At the r2SCAN+rVV10 level, the removal of one surface atom as Mo(g) on initially bare Mo(100), after adsorbing 10.1 H per nm² (0.79 nm² cell) (remark: not checked against measurements; an upper bound; r2SCAN+rVV10's magnetism here may be an artefact) shows a removal energy (at the easiest site found, with any ligands taken from the surface) of 6.40 eV.
According to RPBE//r2SCAN+rVV10, the removal of one surface atom as TiBr3(g) on rearranged form of bare C54-TiSi2(001), after adsorbing 11.5 Br per nm² (1.57 nm² slab cell) (remark: not checked against measurements; a rebuilt layer, which a real surface needn't reach; an upper bound) has a removal energy (at the easiest site found, with any ligands taken from the surface) of 0.56 eV.
According to RPBE//r2SCAN+rVV10, the removal of one surface atom as RhI3(g) on initially clean Rh(111) after adsorption of 12.1 I atoms per nm² (0.75 nm² slab cell) (remark: not checked against measurements; a rebuilt layer, which a real surface needn't reach; an upper bound; r2SCAN+rVV10's magnetism here may be an artefact) has a removal energy (at the easiest site found, with any ligands taken from the surface) of 0.92 eV.
At the rev-vdW-DF2//r2SCAN+rVV10 level, the removal of one surface atom as InBr3(g) on Br-covered InP(110) at a coverage of 12.2 Br atoms/nm², starting from the clean surface (1.47 nm² slab cell) (remark: not checked against measurements; a rebuilt layer, which a real surface needn't reach; an upper bound) shows a removal energy (at the easiest site found, with any ligands taken from the surface) of 1.49 eV.
According to r2SCAN+rVV10, the removal of one surface atom as GeO(g) on Si0.5Ge0.5(100)-(2×1), with one Cl on each dimer atom, after adsorbing 13.1 O per nm² (1.23 nm² cell) (remark: not checked against measurements; a rebuilt layer, which a real surface needn't reach; an upper bound; one random arrangement of the alloy) has a removal energy (at the easiest site found, with any ligands taken from the surface) of 2.50 eV.
At the r2SCAN+rVV10 level, the removal of one surface atom as AlF3(g) on hydroxylated α-Al2O3(1-102), with 4.1 terminal OH and 4.1 bridging OH per nm², after adsorbing 4.9 HF per nm² (1.22 nm² cell) (remark: not checked against measurements; an upper bound; the starting surface has a lower form) shows a removal energy (at the easiest site found, with any ligands taken from the surface) of 5.23 eV.
At the r2SCAN+rVV10 level, the removal of one surface atom as InCl3(g) on initially bare In0.5Ga0.5As(110), after adsorbing 4.1 Cl per nm² (1.46 nm² cell) (remark: not checked against measurements; a rebuilt layer, which a real surface needn't reach; an upper bound; the alloy is an ordered stand-in) shows a removal energy (at the easiest site found, with any ligands taken from the surface) of 3.04 eV.
At the r2SCAN+rVV10 level, the removal of one surface atom as LaBr3(g) on 3.3 HBr nm⁻² on initially bare hexagonal La2O3(0001) (1.20 nm² slab cell) (remark: not checked against measurements; a rebuilt layer, which a real surface needn't reach; an upper bound) shows a removal energy (at the easiest site found, with any ligands taken from the surface) of 8.41 eV.
According to r2SCAN+rVV10, the removal of one surface atom as NF3(g) on NbN(100), bare before modification, with each of 5.2 N per nm² replaced by 3 F (0.78 nm² slab cell) (remark: not checked against measurements; a rebuilt layer, which a real surface needn't reach; an upper bound; the slab may be too thin) has a removal energy (at the easiest site found, with any ligands taken from the surface) of 14.42 eV.
According to rev-vdW-DF2//r2SCAN+rVV10, the removal of one surface atom as ZrO(g) on initially bare ZrN(100), after adsorbing 1.2 O per nm² (0.84 nm² cell) (remark: not checked against measurements; a rebuilt layer, which a real surface needn't reach; an upper bound) has a removal energy (at the easiest site found, with any ligands taken from the surface) of 7.28 eV.
At the RPBE//r2SCAN+rVV10 level, the removal of one surface atom as IrI3(g) on initially clean Ir(100) after adsorption of 3.4 I atoms per nm² (1.18 nm² slab cell) (remark: not checked against measurements; an upper bound) shows a removal energy (at the easiest site found, with any ligands taken from the surface) of 6.84 eV.
At the r2SCAN+rVV10 level, the removal of one surface atom as GaF3(g) on F-covered GaAs(110) at a coverage of 3.0 F atoms/nm², starting from the clean surface (1.35 nm² slab cell) (remark: not checked against measurements; a rebuilt layer, which a real surface needn't reach; an upper bound) shows a removal energy (at the easiest site found, with any ligands taken from the surface) of 4.97 eV.
According to r2SCAN+rVV10, the removal of one surface atom as Si(g) on 4H-SiC(000-1) surface with every top C atom bearing one H, once 2.0 O/nm² have been adsorbed (0.98 nm² slab cell) (remark: not checked against measurements; a rebuilt layer, which a real surface needn't reach; an upper bound; on the hexagonally stacked one of this polytype's two terraces) has a removal energy (at the easiest site found, with any ligands taken from the surface) of 9.51 eV.
According to RPBE//r2SCAN+rVV10, the removal of one surface atom as GeF2(g) on Ge(100)-(2×1), with one OH and one H on each dimer, and every OH on the same side of the row, after replacing 2.3 OH per nm² by F (1.28 nm² cell) (remark: not checked against measurements; an upper bound) has a removal energy (at the easiest site found, with any ligands taken from the surface) of 2.28 eV.
At the HSE06//r2SCAN+rVV10 level, the removal of one surface atom as H2O(g) on reconstructed hydroxylated tetragonal SrTiO3(001), SrO-terminated, with OH bridging two Sr and lattice OH, after adsorbing 6.6 HF per nm² (1.21 nm² slab cell) (remark: not checked against measurements; a rebuilt layer, which a real surface needn't reach; an upper bound) shows a removal energy (at the easiest site found, with any ligands taken from the surface) of 0.61 eV.
According to rev-vdW-DF2//r2SCAN+rVV10, the removal of one surface atom as SiF2(g) on initially bare Si(111), with adatoms and rest atoms (2×2), after adsorbing 11.7 F per nm² (1.53 nm² cell) (remark: not checked against measurements; a rebuilt layer, which a real surface needn't reach; an upper bound) has a removal energy (at the easiest site found, with any ligands taken from the surface) of 1.90 eV.
At the RPBE//r2SCAN+rVV10 level, the removal of one surface atom as CCl(g) on diamond(100)(2×1) + 11.9 Cl/nm², adsorbed on the bare symmetric-dimer surface (1.01 nm² slab cell) (remark: not checked against measurements; an upper bound; r2SCAN+rVV10's magnetism here may be an artefact) shows a removal energy (at the easiest site found, with any ligands taken from the surface) of 5.23 eV.
According to RPBE//r2SCAN+rVV10, the removal of one surface atom as SiF4(g) on amorphous Si3N4 model with F and NH, rearranged, after 3.4 N per square nanometre were each replaced by 3 F (1.16 nm² slab cell) (remark: not checked against measurements; a rebuilt layer, which a real surface needn't reach; an upper bound; one patch of a glass that a learned potential made) has a removal energy (at the easiest site found, with any ligands taken from the surface) of 1.48 eV.
At the RPBE//r2SCAN+rVV10 level, the removal of one surface atom as NH3(g) on AlN(10-10), with one NH2 on each top Al and one H on each top N, after adsorbing 6.5 HF per nm² (0.93 nm² cell) (remark: not checked against measurements; an upper bound) shows a removal energy (at the easiest site found, with any ligands taken from the surface) of -0.35 eV.
According to RPBE//r2SCAN+rVV10, the removal of one surface atom as AuCl3(g) on initially bare Au(111), after adsorbing 6.9 Cl per nm² (0.87 nm² cell) (remark: not checked against measurements; a rebuilt layer, which a real surface needn't reach; an upper bound) has a removal energy (at the easiest site found, with any ligands taken from the surface) of 1.33 eV.
At the RPBE//r2SCAN+rVV10 level, the removal of one surface atom as W(g) on initially bare W(110), after adsorbing 4.7 S per nm² (0.85 nm² cell) (remark: not checked against measurements; an upper bound) shows a removal energy (at the easiest site found, with any ligands taken from the surface) of 8.51 eV.
According to rev-vdW-DF2//r2SCAN+rVV10, the removal of one surface atom as Nb(g) on initially clean Nb(110) after adsorption of 6.5 O atoms per nm² (0.92 nm² slab cell) (remark: not checked against measurements; an upper bound) has a removal energy (at the easiest site found, with any ligands taken from the surface) of 7.97 eV.
According to r2SCAN+rVV10, the removal of one surface atom as GeCl4(g) on initially bare (110)-oriented rutile GeO2 after a surface uptake of 8.4 × 10¹⁴ HCl/cm² (1.07 nm² slab cell) (remark: not checked against measurements; an upper bound; sensitive to the slab's thickness) has a removal energy (at the easiest site found, with any ligands taken from the surface) of 1.25 eV.
According to r2SCAN+rVV10, the removal of one surface atom as TaO2(g) on initially clean Ta(110) after adsorption of 6.5 O atoms per nm² (0.92 nm² slab cell) (remark: not checked against measurements; an upper bound) has a removal energy (at the easiest site found, with any ligands taken from the surface) of 9.69 eV.
At the RPBE//r2SCAN+rVV10 level, the removal of one surface atom as PdCl2(g) on initially bare Pd(100), after adsorbing 13.2 Cl per nm² (1.21 nm² cell) (remark: not checked against measurements; a rebuilt layer, which a real surface needn't reach; an upper bound; its electronic state is in doubt; r2SCAN+rVV10's magnetism here may be an artefact) shows a removal energy (at the easiest site found, with any ligands taken from the surface) of 1.52 eV.
At the RPBE//r2SCAN+rVV10 level, the removal of one surface atom as H2O(g) on otherwise bare anatase TiO2(001) slab carrying 1.6 adsorbed HBr per nm² (1.28 nm² slab cell) (remark: not checked against measurements; a rebuilt layer, which a real surface needn't reach; an upper bound; the starting surface has a lower form) shows a removal energy (at the easiest site found, with any ligands taken from the surface) of 1.16 eV.
At the RPBE//r2SCAN+rVV10 level, the removal of one surface atom as SnBr4(g) on initially bare (110)-oriented rutile SnO2 after a surface uptake of 4.7 × 10¹⁴ HBr/cm² (1.29 nm² slab cell) (remark: not checked against measurements; an upper bound; sensitive to the slab's thickness) shows a removal energy (at the easiest site found, with any ligands taken from the surface) of 1.23 eV.
According to HSE06//r2SCAN+rVV10, the removal of one surface atom as H2O(g) on α-quartz SiO2(10-10) with 7.6 vicinal silanols per nm², after adsorbing 1.5 HCl per nm² (1.31 nm² cell) (remark: not checked against measurements; an upper bound) has a removal energy (at the easiest site found, with any ligands taken from the surface) of 0.88 eV.